Relaxed structures from a DFT study of interstitial H near the interface of HfO2 on Ga-terminated GaAs(001)

They can include metastable forms and reference structures, such as a clean host or a free molecule. Learned potentials proposed many of the starting structures, and made any amorphous part.

A periodic cell (As40Ga48H3Hf38O87, charge +1), relaxed in r2SCAN:
216
Lattice="11.3358 0 0 0 11.3358 0 0.2078 -0.655 27.7449" pbc="T T T"
Ga 8.314 0.367 0.242
Ga 5.53 8.328 0.229
Ga 3.377 10.873 0.185
Ga 5.907 2.724 0.444
Ga 11.27 2.866 0.433
Ga 2.538 5.569 0.439
Ga 0.425 8.192 0.562
Ga 8.599 5.685 0.848
As 7.205 9.785 1.536
As 4.362 1.288 1.648
As 4.229 6.892 1.745
As 9.961 1.332 1.78
As 1.693 9.838 1.759
As 1.398 4.089 1.906
As 7.143 4.17 1.98
As 10.163 7.043 2.001
Ga 0.155 11.223 3.129
Ga 5.812 11.178 3.078
Ga 2.954 2.655 3.175
Ga 2.927 8.348 3.243
Ga 8.604 8.528 3.177
Ga 8.614 2.727 3.304
Ga 5.686 5.626 3.265
Ga 0.109 5.545 3.41
As 1.518 1.288 4.599
As 7.172 1.26 4.598
As 4.321 4.125 4.619
As 7.182 7.046 4.587
As 4.375 9.81 4.572
As 10.059 9.864 4.604
As 9.992 4.131 4.729
As 1.557 6.975 4.721
Ga 2.94 -0.138 6.019
Ga 8.621 -0.091 6.043
Ga 5.776 2.713 6.018
Ga 5.769 8.424 6.034
Ga 0.118 2.697 6.065
Ga 2.958 5.541 6.1
Ga 8.55 5.594 6.06
Ga 0.096 8.414 6.06
As 4.358 1.298 7.416
As 9.996 6.996 7.444
As 7.189 9.828 7.435
As 10.029 1.307 7.484
As 1.524 4.117 7.459
As 7.164 4.144 7.477
As 4.377 6.989 7.475
As 1.518 9.814 7.484
Ga 2.977 2.722 8.847
Ga 0.082 5.545 8.824
Ga 0.093 -0.112 8.921
Ga 5.772 -0.096 8.854
Ga 8.611 2.727 8.902
Ga 5.766 5.576 8.919
Ga 2.937 8.385 8.907
Ga 8.573 8.404 8.854
As 1.581 1.326 10.261
As 7.177 1.293 10.299
As 4.342 4.136 10.306
As 10.029 4.176 10.296
As 1.502 6.9 10.255
As 7.182 7.024 10.313
As 4.379 9.832 10.29
As 9.94 9.808 10.288
Ga 0.21 2.783 11.64
Ga 11.355 8.307 11.581
Ga 2.981 -0.071 11.708
Ga 5.777 2.723 11.706
Ga 8.607 5.612 11.705
Ga 8.489 -0.176 11.789
Ga 2.897 5.51 11.751
Ga 5.776 8.45 11.76
As 10.1 1.335 12.905
As 1.51 9.696 12.858
As 7.18 4.215 13.114
As 4.336 6.994 13.068
As 4.39 1.357 13.188
As 9.965 7.005 13.166
As 1.522 4.094 13.261
As 7.064 9.793 13.357
Ga 11.184 10.878 14.075
Ga 8.604 2.628 14.24
Ga 2.769 8.289 14.394
Ga 5.574 5.468 14.48
Ga 0.267 5.812 14.485
Ga 6.001 0.302 14.723
Ga 3.262 2.963 14.655
Ga 8.708 8.493 14.694
O 7.567 1.282 14.914
O 9.829 9.947 14.953
O 1.619 6.973 15.061
O 4.286 4.373 15.316
H 3.298 9.269 15.481
O 0.601 -0.158 15.743
O 9.063 2.961 16.033
O 3.135 1.987 16.177
O 5.941 6.062 16.192
O 11.119 5.414 16.26
O 8.215 7.788 16.368
O 5.849 0.774 16.54
O 10.872 8.084 16.499
O 5.468 9.076 16.79
Hf 1.69 0.883 17.049
Hf 7.85 1.451 17.009
Hf 10.494 10.166 16.953
O 0.776 2.733 17.15
Hf 1.363 6.965 17.122
O 3.434 7.224 17.127
O 8.778 -0.206 17.206
O 3.37 -0.243 17.304
Hf 10.417 3.802 17.278
Hf 4.225 5.234 17.262
Hf 6.415 7.564 17.468
O 2.194 5.113 17.624
O 1.641 8.957 17.759
Hf 3.738 9.206 17.808
Hf 9.706 7.324 17.913
Hf 4.584 1.414 18.008
O 11.387 0.258 18.197
O 4.076 3.473 18.288
O 9.247 5.299 18.289
O 6.592 2.052 18.596
O 9.199 2.316 18.559
O 5.324 6.098 18.71
O 10.292 9.146 18.755
Hf 1.969 3.538 18.859
O 0.188 6.909 18.877
O 7.891 7.827 18.904
O 2.465 1.529 18.991
O 11.262 3.86 19.196
O 4.993 8.516 19.333
O 4.932 0.151 19.482
Hf 0.873 8.96 19.66
Hf 10.586 1.125 19.842
O 2.535 7.324 20.037
O 2.72 10.064 20.026
Hf 9.617 4.709 20.176
Hf 7.649 2.124 20.298
O 8.816 0.451 20.429
Hf 4.512 6.772 20.534
O 2.263 4.575 20.589
O 0.208 10.73 20.661
O 7.707 4.122 20.826
Hf 7.916 8.072 20.845
Hf 4.859 10.015 20.802
Hf 2.333 0.445 21.105
O 0.797 1.867 21.061
O 9.725 2.751 21.082
O 9.259 6.554 21.07
O 5.024 4.771 21.288
O 6.439 6.82 21.34
O 6.758 9.704 21.318
O 11.142 5.097 21.535
Hf 1.447 6.386 21.473
O 0.441 8.168 21.522
O 9.244 9.404 21.633
O 3.512 2.179 21.713
O 6.74 1.184 21.841
O 4.368 8.348 21.963
O 4.121 -0.105 22.217
Hf 3.401 4.068 22.23
Hf 8.068 -0.367 22.278
Hf 11.276 3.136 22.421
Hf 6.677 4.974 22.404
O 3.216 6.219 22.425
Hf 11.077 9.872 22.61
O 1.604 10.786 22.744
Hf 10.035 6.359 23.049
O 9.908 0.209 23.151
O 1.641 3.901 23.241
O 7.982 6.269 23.317
Hf 4.726 1.461 23.379
O 9.887 4.265 23.515
O 0.674 6.408 23.531
O 6.373 3.083 23.572
O 10.108 8.336 23.73
Hf 4.149 7.648 23.842
O 0.3 2.032 24.048
O 5.565 5.654 24.039
O 7.686 10.299 24.111
O 3.921 3.416 24.193
O 2.976 1.13 24.511
O 6.053 8.013 24.522
O 2.278 8.306 24.518
O 4.347 9.763 24.451
Hf 2.42 10.399 24.677
O 11.497 10.236 24.773
O 5.896 0.727 24.865
Hf 10.545 0.707 25.113
Hf 1.941 2.914 25.076
O 3.334 6.135 25.223
O 9.141 2.183 25.329
Hf 7.122 2.379 25.321
O 9.616 6.301 25.277
Hf 7.389 6.547 25.264
Hf 6.175 9.851 25.287
Hf 1.391 6.595 25.406
Hf 9.864 4.276 25.482
O 7.765 4.417 25.536
O 0.566 4.576 25.64
Hf 9.888 8.809 25.625
Hf 4.748 4.715 25.674
O 7.974 8.361 26.12
O 0.56 1.754 26.461
O 9.569 10.692 26.469
O 5.729 3.09 26.646
O 3.087 3.884 26.645
O 11.414 7.93 26.55
O 2.472 10.622 26.605
O 5.853 6.26 26.679
O 5.105 9.28 27.167
O 7.401 1.045 27.263
H 8.223 5.937 27.477
O 1.783 6.324 27.51
H 9.19 2.85 27.611
O 9.877 3.541 27.631

A periodic cell (As40Ga48H3Hf38O87, net moment 1 μB), relaxed in r2SCAN:
216
Lattice="11.3358 0 0 0 11.3358 0 0.2078 -0.655 27.7449" pbc="T T T"
Ga 5.9 2.199 0.029
Ga 8.235 0.029 0.206
Ga 3.299 10.787 0.222
Ga 5.424 8.25 0.261
Ga 11.029 2.998 0.385
Ga 2.516 5.497 0.467
Ga 0.434 8.141 0.594
H 7.26 2.782 0.679
Ga 8.732 5.591 0.802
As 4.343 1.235 1.62
As 7.155 9.609 1.611
As 9.82 1.309 1.688
As 4.165 6.839 1.795
As 1.635 9.82 1.796
As 1.33 4.016 1.893
As 10.162 7.038 2.034
As 7.231 4.258 2.075
Ga 2.936 2.64 3.134
Ga 5.801 11.138 3.057
Ga 0.058 11.255 3.073
Ga 8.589 8.451 3.237
Ga 8.602 2.69 3.314
Ga 5.652 5.622 3.293
Ga 2.888 8.336 3.269
Ga 0.115 5.518 3.403
As 7.143 1.233 4.602
As 1.492 1.264 4.567
As 4.297 4.094 4.62
As 7.166 7.003 4.649
As 4.36 9.794 4.58
As 10.032 9.864 4.607
As 9.995 4.102 4.737
As 1.533 6.955 4.747
Ga 8.602 -0.098 6.047
Ga 5.754 2.688 6.017
Ga 2.91 11.184 6.003
Ga 0.127 2.682 6.059
Ga 2.951 5.525 6.105
Ga 8.546 5.547 6.079
Ga 0.073 8.413 6.059
Ga 5.756 8.422 6.054
As 4.33 1.284 7.417
As 9.98 6.986 7.449
As 10.022 1.302 7.485
As 1.517 4.106 7.471
As 7.145 4.115 7.491
As 4.364 6.98 7.487
As 1.501 9.805 7.489
As 7.175 9.828 7.454
Ga 0.073 5.543 8.825
Ga 0.081 -0.113 8.922
Ga 5.753 -0.094 8.859
Ga 2.97 2.717 8.854
Ga 8.605 2.716 8.909
Ga 5.759 5.569 8.924
Ga 2.924 8.382 8.91
Ga 8.562 8.398 8.858
As 1.572 1.326 10.27
As 7.165 1.292 10.308
As 4.334 4.134 10.315
As 10.019 4.178 10.301
As 1.491 6.9 10.262
As 7.173 7.022 10.321
As 4.366 9.833 10.298
As 9.929 9.807 10.292
Ga 0.206 2.791 11.644
Ga 11.347 8.312 11.584
Ga 2.973 -0.065 11.718
Ga 5.773 2.73 11.715
Ga 8.603 5.617 11.713
Ga 8.48 -0.174 11.792
Ga 2.889 5.514 11.755
Ga 5.771 8.457 11.762
As 10.093 1.344 12.903
As 1.499 9.703 12.864
As 7.174 4.225 13.125
As 4.33 7.003 13.068
As 4.384 1.37 13.199
As 9.959 7.017 13.172
As 1.513 4.106 13.27
As 7.056 9.804 13.363
Ga 11.18 10.895 14.081
Ga 8.607 2.642 14.246
Ga 2.771 8.304 14.396
Ga 5.574 5.492 14.49
Ga 0.263 5.833 14.495
Ga 6.004 0.323 14.73
Ga 3.263 2.993 14.661
Ga 8.708 8.515 14.697
O 7.579 1.291 14.92
O 9.82 9.974 14.96
O 1.625 6.985 15.064
O 4.285 4.403 15.326
H 3.31 9.291 15.468
O 0.599 -0.126 15.743
O 9.066 2.987 16.034
O 3.141 2.024 16.184
O 5.939 6.096 16.198
O 11.11 5.449 16.27
O 8.213 7.806 16.363
O 5.852 0.814 16.539
O 10.879 8.119 16.49
O 5.466 9.113 16.803
Hf 1.685 0.925 17.049
Hf 7.855 1.478 17.02
Hf 10.496 10.196 16.963
O 0.781 2.772 17.148
Hf 1.368 6.995 17.128
O 3.434 7.261 17.136
O 8.776 -0.182 17.215
O 3.365 -0.206 17.284
Hf 10.419 3.827 17.29
Hf 4.226 5.271 17.277
Hf 6.41 7.598 17.479
O 2.196 5.145 17.641
O 1.638 8.988 17.756
Hf 3.729 9.255 17.824
Hf 9.712 7.342 17.896
Hf 4.584 1.446 18.005
O 11.384 0.294 18.196
O 4.083 3.507 18.3
O 9.259 5.326 18.298
O 6.601 2.082 18.606
O 9.213 2.35 18.553
O 5.323 6.143 18.714
O 10.294 9.168 18.756
Hf 1.982 3.576 18.892
O 0.189 6.937 18.87
O 7.909 7.851 18.892
O 2.467 1.559 18.985
O 11.274 3.885 19.205
O 4.986 8.552 19.336
O 4.945 0.15 19.44
Hf 0.88 8.984 19.668
Hf 10.594 1.177 19.844
O 2.724 10.093 19.995
O 2.534 7.373 20.058
Hf 9.64 4.752 20.194
Hf 7.659 2.175 20.312
O 8.835 0.502 20.436
O 2.285 4.632 20.601
Hf 4.504 6.833 20.554
O 0.235 10.776 20.658
O 7.722 4.189 20.799
Hf 7.972 8.126 20.831
Hf 4.887 10.045 20.793
Hf 2.307 0.458 21.092
O 0.8 1.913 21.059
O 9.727 2.799 21.096
O 9.269 6.576 21.105
O 5.034 4.868 21.261
O 6.46 6.917 21.308
O 6.794 9.75 21.258
Hf 1.461 6.425 21.518
O 0.458 8.21 21.526
O 11.16 5.126 21.566
O 9.276 9.461 21.623
O 3.517 2.236 21.676
O 6.749 1.196 21.813
O 4.415 8.399 22.004
O 4.09 -0.074 22.166
Hf 3.448 4.124 22.241
Hf 8.075 -0.34 22.289
Hf 6.707 5.112 22.363
Hf 11.277 3.16 22.463
O 3.235 6.271 22.451
Hf 11.088 9.911 22.629
O 1.623 -0.537 22.747
Hf 10.053 6.354 23.102
O 9.893 0.229 23.186
O 1.671 3.907 23.228
Hf 4.662 1.465 23.327
O 6.399 3.238 23.346
O 7.996 6.387 23.352
O 9.918 4.274 23.577
O 0.708 6.462 23.552
O 10.141 8.357 23.718
Hf 4.221 7.712 23.907
O 0.337 2.006 24.042
O 5.57 5.728 24.03
O 7.654 10.229 24.068
O 3.955 3.434 24.181
O 2.995 1.148 24.506
O 4.391 9.891 24.484
O 2.353 8.332 24.572
O 6.011 0.846 24.669
O 6.039 8.075 24.743
Hf 2.437 10.421 24.71
O 0.188 10.258 24.771
Hf 7.177 2.548 25.02
Hf 1.94 2.938 25.082
Hf 10.559 0.727 25.172
O 9.121 2.174 25.346
O 3.391 6.145 25.258
O 9.682 6.332 25.298
Hf 7.407 6.625 25.314
O 7.763 4.485 25.438
Hf 1.45 6.594 25.429
Hf 6.219 10.038 25.375
Hf 9.89 4.321 25.608
O 0.637 4.589 25.595
Hf 9.978 8.788 25.631
Hf 4.789 4.718 25.679
O 8.099 8.363 26.195
O 0.524 1.804 26.463
O 5.812 2.915 26.48
O 9.646 10.652 26.5
O 11.506 7.93 26.566
O 2.453 10.674 26.628
O 3.155 3.87 26.657
O 5.894 6.176 26.734
O 6.924 -0.024 26.993
O 4.915 9.114 27.21
H 8.31 5.857 27.452
O 1.792 6.274 27.536
O 10.048 3.725 27.591

A periodic cell (As40Ga48H3Hf38O87, net moment 1 μB), relaxed in r2SCAN:
216
Lattice="11.3358 0 0 0 11.3358 0 0.2078 -0.655 27.7449" pbc="T T T"
Ga 8.085 0.175 0.055
Ga 3.352 10.837 0.189
Ga 5.466 8.27 0.288
Ga 11.013 2.964 0.387
Ga 5.852 2.945 0.478
Ga 2.463 5.518 0.468
Ga 0.413 8.177 0.593
Ga 8.687 5.588 0.773
As 4.408 1.291 1.585
As 7.164 9.633 1.609
As 9.818 1.239 1.669
As 4.16 6.837 1.778
As 1.668 9.843 1.78
As 1.307 4.008 1.887
As 7.149 4.246 2.037
As 10.143 7.017 2.014
Ga 2.931 2.62 3.123
Ga 5.81 11.138 3.062
Ga 0.068 11.248 3.074
Ga 8.569 8.432 3.234
Ga 8.584 2.656 3.254
Ga 5.649 5.635 3.312
Ga 2.885 8.332 3.256
Ga 0.096 5.509 3.398
As 7.141 1.232 4.599
As 1.488 1.26 4.568
As 4.282 4.09 4.613
As 4.35 9.793 4.572
As 10.032 9.843 4.593
As 9.955 4.087 4.701
As 1.523 6.949 4.732
As 7.152 6.999 4.666
Ga 8.604 -0.113 6.033
Ga 0.1 2.678 6.037
Ga 5.742 2.683 6.011
Ga 2.901 11.174 6.003
Ga 2.935 5.518 6.097
Ga 8.529 5.527 6.078
Ga 0.065 8.4 6.054
Ga 5.743 8.419 6.054
As 4.325 1.272 7.413
As 9.973 6.967 7.44
As 7.172 9.82 7.446
As 10.017 1.288 7.476
As 1.499 4.095 7.455
As 7.136 4.097 7.494
As 4.354 6.968 7.482
As 1.495 9.79 7.487
Ga 2.956 2.705 8.841
Ga 0.066 5.529 8.821
Ga 8.557 8.383 8.849
Ga 0.076 -0.128 8.917
Ga 5.752 -0.107 8.855
Ga 8.598 2.696 8.905
Ga 5.75 5.556 8.921
Ga 2.918 8.366 8.909
As 1.568 1.31 10.264
As 7.163 1.272 10.308
As 4.325 4.116 10.308
As 10.015 4.159 10.296
As 1.487 6.881 10.26
As 7.169 7.007 10.315
As 4.366 9.816 10.293
As 9.925 9.79 10.287
Ga 0.202 2.773 11.641
Ga 11.344 8.295 11.58
Ga 2.974 -0.082 11.71
Ga 5.767 2.71 11.709
Ga 8.6 5.599 11.705
Ga 8.479 -0.195 11.792
Ga 2.887 5.496 11.753
Ga 5.771 8.441 11.762
As 10.093 1.323 12.902
As 1.503 9.684 12.857
As 7.172 4.205 13.115
As 4.331 6.983 13.067
As 4.386 1.346 13.197
As 9.96 6.994 13.168
As 1.514 4.084 13.268
As 7.057 9.784 13.367
Ga 11.19 10.877 14.078
Ga 8.605 2.624 14.24
Ga 2.77 8.284 14.392
Ga 5.576 5.467 14.484
Ga 0.266 5.81 14.492
Ga 6.003 0.299 14.739
Ga 3.264 2.965 14.658
Ga 8.714 8.492 14.695
O 7.57 1.281 14.918
O 9.835 9.945 14.955
O 1.626 6.965 15.061
O 4.287 4.376 15.321
H 3.304 9.269 15.472
O 0.617 -0.155 15.741
O 9.073 2.965 16.026
O 3.151 1.987 16.178
O 5.952 6.06 16.195
O 11.125 5.419 16.268
O 8.226 7.782 16.365
O 10.888 8.088 16.493
O 5.864 0.771 16.555
O 5.479 9.072 16.789
Hf 7.868 1.454 17.015
Hf 10.511 10.166 16.956
Hf 1.708 0.888 17.052
Hf 1.375 6.964 17.125
O 3.443 7.224 17.122
O 8.796 -0.205 17.204
O 0.789 2.732 17.152
O 3.391 -0.24 17.315
Hf 10.429 3.796 17.286
Hf 4.236 5.238 17.27
Hf 6.428 7.564 17.472
O 2.207 5.114 17.634
O 1.655 8.958 17.756
Hf 3.748 9.205 17.812
Hf 9.723 7.321 17.906
Hf 4.6 1.424 18.023
O 11.408 0.255 18.195
O 4.096 3.48 18.295
O 9.259 5.3 18.294
O 9.231 2.321 18.543
O 6.618 2.06 18.601
O 5.335 6.114 18.712
O 10.308 9.145 18.752
Hf 1.984 3.546 18.884
O 0.201 6.911 18.87
O 7.912 7.821 18.899
O 2.486 1.539 18.988
O 11.283 3.876 19.196
O 5.003 8.533 19.334
O 4.936 0.192 19.518
Hf 0.895 8.967 19.664
Hf 10.611 1.13 19.84
O 2.552 7.332 20.042
O 2.741 10.073 20.027
Hf 9.635 4.72 20.185
Hf 7.675 2.135 20.31
O 8.839 0.457 20.409
Hf 4.523 6.79 20.548
O 2.299 4.582 20.603
O 0.233 10.739 20.657
O 7.727 4.136 20.834
Hf 7.949 8.081 20.841
Hf 4.882 10.027 20.811
O 0.825 1.885 21.042
Hf 2.355 0.456 21.115
O 9.745 2.757 21.074
O 9.269 6.548 21.092
O 5.038 4.803 21.273
O 6.458 6.849 21.341
O 6.791 9.719 21.267
O 11.165 5.104 21.535
Hf 1.468 6.388 21.495
O 0.473 8.179 21.515
O 9.275 9.405 21.621
O 3.535 2.184 21.748
O 6.788 1.19 21.843
O 4.397 8.368 21.98
O 4.15 -0.101 22.236
Hf 8.093 -0.365 22.268
Hf 3.445 4.079 22.258
Hf 11.294 3.143 22.433
Hf 6.69 5.014 22.404
O 3.241 6.237 22.438
Hf 11.103 9.875 22.612
O 1.634 10.794 22.74
O 9.921 0.197 23.133
Hf 10.05 6.332 23.08
O 1.662 3.916 23.227
O 7.991 6.297 23.346
Hf 4.716 1.445 23.432
O 6.348 3.126 23.5
O 9.933 4.265 23.537
O 0.699 6.431 23.529
O 10.135 8.336 23.72
Hf 4.17 7.679 23.868
O 0.371 1.988 24.002
O 5.546 5.666 24.032
O 7.634 10.282 24.065
O 3.916 3.425 24.221
O 3.005 1.127 24.543
O 2.291 8.328 24.511
O 4.377 9.797 24.499
O 6.055 8.007 24.599
Hf 2.433 10.405 24.696
O 0.186 10.247 24.756
O 5.956 0.791 24.932
Hf 10.558 0.731 25.106
Hf 1.933 2.935 25.084
O 9.14 2.193 25.193
Hf 7.141 2.491 25.237
O 3.333 6.187 25.255
O 9.671 6.3 25.288
Hf 7.418 6.564 25.304
Hf 6.223 9.855 25.349
Hf 1.387 6.611 25.419
O 7.787 4.452 25.494
Hf 9.898 4.269 25.557
O 0.615 4.59 25.597
Hf 9.944 8.821 25.613
Hf 4.721 4.763 25.69
O 8.037 8.371 26.114
O 0.489 1.812 26.441
O 9.586 10.707 26.408
O 5.714 3.154 26.608
O 11.453 7.957 26.567
O 2.44 10.622 26.62
O 3.076 3.892 26.657
O 5.87 6.24 26.705
O 5.018 9.18 27.198
O 7.648 1.513 27.322
H 8.254 5.909 27.475
O 1.751 6.298 27.527
H 8.409 2.076 27.568
O 9.912 3.616 27.568

A periodic cell (As40Ga48H3Hf38O87, net moment 1 μB), relaxed in r2SCAN:
216
Lattice="11.3358 0 0 0 11.3358 0 0.2078 -0.655 27.7449" pbc="T T T"
Ga 8.314 0.34 0.244
Ga 3.377 10.865 0.175
Ga 5.53 8.321 0.256
Ga 5.96 2.723 0.444
Ga 11.142 3.009 0.399
Ga 2.514 5.569 0.47
Ga 0.426 8.187 0.581
Ga 8.76 5.538 0.809
As 7.209 9.778 1.533
As 4.383 1.286 1.614
As 9.967 1.351 1.755
As 4.227 6.881 1.758
As 1.695 9.848 1.76
As 1.373 4.076 1.907
As 7.174 4.177 1.962
As 10.16 7.048 2.011
Ga 2.962 2.663 3.142
Ga 0.149 11.248 3.118
Ga 5.816 11.182 3.065
Ga 2.93 8.355 3.249
Ga 8.605 8.517 3.178
Ga 8.613 2.71 3.295
Ga 5.711 5.618 3.261
Ga 0.121 5.554 3.406
As 1.532 1.296 4.588
As 7.17 1.255 4.602
As 4.331 4.123 4.607
As 7.189 7.043 4.593
As 4.385 9.815 4.57
As 10.063 9.87 4.597
As 9.993 4.131 4.717
As 1.562 6.979 4.728
Ga 2.936 -0.14 6.01
Ga 8.627 -0.093 6.041
Ga 5.776 2.715 6.015
Ga 5.772 8.418 6.032
Ga 0.118 2.694 6.052
Ga 2.972 5.54 6.093
Ga 8.546 5.581 6.056
Ga 0.098 8.423 6.057
As 4.357 1.295 7.416
As 9.997 6.992 7.439
As 7.191 9.826 7.438
As 10.031 1.309 7.483
As 1.528 4.115 7.453
As 7.163 4.139 7.48
As 4.382 6.987 7.477
As 1.523 9.813 7.485
Ga 2.975 2.718 8.846
Ga 0.083 5.541 8.822
Ga 0.091 -0.115 8.914
Ga 5.771 -0.099 8.858
Ga 8.605 2.719 8.9
Ga 5.766 5.571 8.916
Ga 2.937 8.38 8.903
Ga 8.576 8.399 8.854
As 1.577 1.322 10.268
As 7.178 1.288 10.312
As 4.341 4.133 10.313
As 10.028 4.168 10.301
As 1.504 6.894 10.262
As 7.18 7.02 10.318
As 4.377 9.825 10.3
As 9.943 9.806 10.294
Ga 0.208 2.78 11.645
Ga 11.349 8.295 11.578
Ga 2.982 -0.071 11.708
Ga 5.767 2.711 11.708
Ga 8.608 5.607 11.702
Ga 8.473 -0.198 11.787
Ga 2.885 5.494 11.755
Ga 5.776 8.446 11.764
As 10.09 1.324 12.901
As 1.505 9.693 12.859
As 7.178 4.207 13.113
As 4.333 6.984 13.071
As 4.385 1.349 13.208
As 9.961 6.998 13.174
As 1.517 4.08 13.285
As 7.053 9.783 13.38
Ga 11.179 10.875 14.075
Ga 8.601 2.62 14.239
Ga 2.761 8.281 14.384
Ga 5.577 5.459 14.478
Ga 0.258 5.802 14.488
Ga 5.992 0.287 14.74
Ga 3.262 2.956 14.667
Ga 8.703 8.485 14.689
O 7.552 1.29 14.932
O 9.826 9.942 14.964
O 1.611 6.968 15.066
O 4.294 4.364 15.334
H 3.277 9.253 15.497
O 0.599 -0.155 15.75
O 9.063 2.959 16.04
O 3.138 1.999 16.21
O 5.951 6.049 16.198
O 11.113 5.421 16.279
O 8.225 7.779 16.378
O 10.877 8.086 16.508
O 5.847 0.767 16.565
O 5.483 9.06 16.761
Hf 7.843 1.454 17.014
Hf 10.488 10.169 16.954
Hf 1.685 0.886 17.056
Hf 1.359 6.957 17.119
O 3.434 7.207 17.117
O 8.775 -0.201 17.219
O 0.766 2.734 17.161
O 3.368 -0.239 17.326
Hf 10.408 3.805 17.284
Hf 4.228 5.23 17.263
Hf 6.43 7.555 17.457
O 2.192 5.108 17.626
O 1.649 8.948 17.756
Hf 3.745 9.193 17.756
Hf 9.712 7.324 17.919
Hf 4.579 1.428 18.017
O 11.383 0.26 18.204
O 4.072 3.481 18.314
O 9.239 5.3 18.299
O 6.59 2.066 18.602
O 9.193 2.325 18.575
O 5.327 6.109 18.711
O 10.295 9.146 18.758
Hf 1.962 3.544 18.868
O 0.19 6.905 18.886
O 7.892 7.824 18.912
O 2.444 1.535 19.007
O 11.252 3.856 19.211
O 4.972 8.537 19.313
O 4.916 0.201 19.523
Hf 0.881 8.967 19.654
Hf 10.591 1.144 19.846
O 2.531 7.322 20.043
O 2.709 10.072 20.041
Hf 9.608 4.709 20.184
Hf 7.646 2.127 20.304
O 8.827 0.462 20.443
Hf 4.499 6.782 20.521
O 2.245 4.583 20.598
O 0.202 10.737 20.659
O 7.693 4.128 20.828
Hf 7.919 8.076 20.849
Hf 4.848 10.024 20.79
Hf 2.322 0.459 21.1
O 0.779 1.875 21.087
O 9.704 2.762 21.108
O 9.256 6.553 21.085
O 5.003 4.79 21.278
O 6.434 6.83 21.341
O 6.756 9.712 21.301
Hf 1.433 6.387 21.482
O 0.449 8.181 21.514
O 11.118 5.089 21.567
O 9.247 9.415 21.621
O 3.515 2.189 21.708
O 6.747 1.179 21.845
O 4.369 8.35 21.947
O 4.099 -0.113 22.224
Hf 3.389 4.075 22.24
Hf 8.068 -0.369 22.282
Hf 6.658 4.992 22.393
O 3.204 6.224 22.43
Hf 11.241 3.139 22.466
Hf 11.079 9.864 22.596
O 1.586 -0.528 22.743
Hf 10.028 6.327 23.072
O 9.904 0.189 23.211
O 1.629 3.889 23.236
O 7.979 6.256 23.323
Hf 4.698 1.458 23.369
O 6.331 3.085 23.531
O 0.671 6.432 23.53
O 9.917 4.25 23.636
O 10.098 8.335 23.713
Hf 4.159 7.645 23.827
O 5.551 5.652 24.038
O 0.284 2.022 24.067
O 7.665 10.281 24.095
O 3.903 3.433 24.202
O 4.384 9.757 24.43
O 2.973 1.138 24.503
O 6.057 8.001 24.521
O 2.299 8.312 24.475
Hf 2.473 10.393 24.644
O 5.892 0.741 24.849
O 0.218 10.184 24.77
Hf 10.689 0.608 25.146
Hf 1.924 2.93 25.098
O 3.348 6.172 25.236
Hf 7.046 2.421 25.283
O 9.619 6.383 25.293
Hf 7.364 6.545 25.266
Hf 6.19 9.834 25.302
Hf 1.406 6.623 25.412
O 9.159 2.111 25.537
O 7.771 4.396 25.458
O 0.61 4.624 25.612
Hf 9.876 8.762 25.62
Hf 9.88 4.408 25.651
Hf 4.716 4.737 25.693
O 7.954 8.361 26.115
O 9.587 10.671 26.445
O 0.59 1.745 26.473
H 8.966 1.897 26.483
O 5.714 3.085 26.615
O 11.428 7.938 26.55
O 2.491 10.597 26.565
O 3.076 3.9 26.652
O 5.876 6.229 26.692
O 5.094 9.247 27.149
O 7.458 1.08 27.213
H 8.408 5.765 27.373
O 1.798 6.34 27.507
O 10.059 3.649 27.578
